DFT results

According to hybrid DFT (HSE06), MnCr2Se4 [C2/m] has a calculated bandgap of 0.8 eV. According to PET-MAD, in a cluster expansion on structures that the potential relaxed and DFT didn't, cubic ScMgCu4 [F-43m] (pair: Mg Sc) has an order–disorder transition temperature from an MLIP-based cluster expansion of 1847 K, a complete disordering temperature (MLIP-based cluster expansion) of 2029 K, an anti-site defect concentration at T = 1000 K (MLIP-trained CE) of 1.2 % and an energy of ordering from the cluster expansion of a machine-learned force field of 32 meV per atom. According to DFT (r2SCAN), ScV3O9 [R32] has a magnetic moment per atom of 0.0 μ_B/atom. According to hybrid DFT (HSE06), orthorhombic Lu2W3O12 has a calculated bandgap of 6.2 eV. At the r²SCAN, averaged at 300 K level, CsTe2O6 [R-3m] shows an average hole effective mass of 0.71 mₑ. At the phonons alone in r²SCAN, at 300 K level, hexagonal ThAuSi [P-6m2] shows an electron λ_mfp (300 K, r2SCAN) of 1.9 nm. At the DFT (r2SCAN) level, hexagonal Cu3S2 [P63/mmc] shows a calculated density of 5.34 g cm⁻³, a cohesive energy (E_coh) of 3.75 eV/atom and a DOS at EF of 0.511 per eV per atom. At the r²SCAN+rVV10 level, orthorhombic LuMoN3 [Pna21] shows a lowest optical phonon frequency at Γ of 73 cm^-1 and a maximum zone-center phonon frequency with LO-TO splitting of 929 cm^-1. According to DFT (r2SCAN), hexagonal TmCo3B2 [P6/mmm] has a ΔHf of -0.5 eV/atom. According to evGW0, cubic NaTl2ScF6 [Fm-3m] has a calculated bandgap of 7.6 eV. According to DFT (PBEsol), tetragonal CoScN [P4/mmm] has a maximum atomic magnetic moment μ_max of 1.04 μ_B, a Js of 0.36 T, a magnitude of the spin polarisation P at the Fermi energy of 36 % and an energy of the lowest non-ferromagnetic order relative to the ferromagnetic state of 28 meV per magnetic atom. According to optB88-vdW, TlNbTe2 [P-6m2] has a ΔHf of -0.3 eV/atom.